When S6SnTaTi in Cm is calculated with HSE, the DOS near EF (about ±0.2 eV) is 0.209 states/eV per atom.

We ran r2SCAN+D3(BJ) on Mo4ReS9Te in Cm and found that its magnetic moment is 0.04 μ_B/atom.

When carbon dioxide in Pbcn is calculated with rVV10, the me* is 0.71 m_e.

We ran MACE-MPA-0 (machine-learned potential) on ordered Ga0.2In0.8As0.4Sb0.6 in I-4m2 (+2% [100] uniaxial strain) and found that its mean atomic volume is 32.4 Å³ per atom.

We ran LDA on In2Nb3Zn in P4/mmm and found that its E_form is -0.04 eV per atom.

When Bi2S3 in P21/m (on the lattice of Bi2Se3) is calculated with HSE, the median energy of optical excitations is 3.965 eV.

We ran GGA-PBEsol on B4CoFe4Pd3 in Amm2 and found that its E_form is -0.15 eV per atom.

When SbGaS3 in R3m is calculated with HSE06+D3, the calculated direct band gap is 1.361 eV and the hole effective mass mh* harmonically averaged over directions is 0.698 m_e.

We ran GAM on Al7Co5 in Amm2 (strained +3% in shear between [100] and [010]) and found that its magnetic moment is 0.32 μ_B/atom.

We ran r²SCAN on CoSi2Ta5 in P-4m2 and found that its E_form is -0.24 eV per atom.

We ran PET-OMAD-S+D3(BJ) (machine-learned potential) on ordered Sn0.75Si0.25SSe in P2/m ((100)-plane biaxial strain: +0.75%) (remark: doubtful: it relaxed to a cell whose proportions differ from the given one's by over 8%) and found that its strain-induced change in total energy is 0.998 meV atom⁻¹ and its mean in-plane stress σ∥ (positive = tensile) is 1.003 GPa.

When Ba2IrO4 in I4/mmm is calculated with SevenNet-l3i5 (machine-learned potential), the mean atomic volume is 16.0 Å³ per atom.

When GePtSiV in P4mm (cell parameters taken from PtNiGeSi) is calculated with HSE, the DOS near EF (about ±0.2 eV) is 0.495 states/eV per atom and the mean carrier speed at the Fermi energy is 3.953 10⁵ m/s.

We ran PBEsol+DMFT on Co2PdPt in P4/mmm and found that its largest local d moment surviving at long times in the paramagnet is 1.796 Bohr magnetons and its largest instantaneous d-electron local moment is 1.942 Bohr magnetons.

We ran optB88-vdW on Co3CrS4 in P-43m ((001)-plane biaxial strain: +2%) (remark: doubtful: the average over energy may be far from the value at the Fermi level itself, and can even change the other way) and found that its DOS near EF (about ±0.2 eV) is 0.964 states/eV per atom.

When FeO6Sc3 in Cmc2_1 is calculated with GW (G0W0 from r2SCAN) (remark: not the ground state), the calculated Eg is 4.01 eV.

We ran GGA-PBEsol on Ag4La3Pd4 in Immm and found that its E_form is -0.48 eV per atom.

We ran OFR2 on Ni6ZnZr in P-6m2 (cell parameters taken from TiNi6Zn) and found that its DOS near EF (about ±0.2 eV) is 1.095 states/eV per atom.

We ran LDA on CdI2-type silicon(IV) sulfide in P-3m1 and found that its hole effective mass mh* harmonically averaged over directions is 0.469 m_e.

When SrMoPO2 in P4/mmm (at 12 GPa) is calculated with PBEsol+DMFT, the largest local d moment surviving at long times in the paramagnet is 0.140 Bohr magnetons, the largest instantaneous d-electron local moment is 1.701 Bohr magnetons and the quasiparticle mass renormalisation is 1.131.

When CoRh4 in I4/m is calculated with HSE, the magnetic moment is 0.84 μ_B/atom.

We ran PET-OMAD-S (machine-learned potential) on Ru2YZn3 in P6/mmm and found that its E_form is -0.20 eV per atom.

We ran PBE0-1/3 on Ga3Se2S in P3m1 (at 2 GPa) and found that its calculated direct band gap is 3.111 eV.

We ran GGA-PBEsol on cadmium metastannate in R-3 (ordered R-3 structure with 62% unlike-atom pairs) and found that its ΔE relative to the R-3 ordered structure (25% unlike pairs) is 124.5 meV atom⁻¹.